SevenNet-l3i5+D3(BJ) (machine-learned potential) run on orthorhombic ScSbS2F2 [Pmn21, No. 31] finished: K_0 = 28 GPa
DFT-r2SCAN run on monoclinic Sr2AgAuO4 [C2/m, No. 12] finished: K_0 = 93 GPa